First-principles data

RuCoNiAl3 (P4mm), +1% biaxial strain in the (001) plane; r2SCAN+rVV10; volume: 12 A^3/atom